Calculated properties

Within WC, cubic NaBiHfTiO6 (F-43m) is found to have a computed direct band gap of 1.330 eV.